Computed values

Task: estimate the DFT-r2SCAN result for a quadruple perovskite V4Pd3CaO12(321) slab.
Answer: surface energy 0.86 J/m2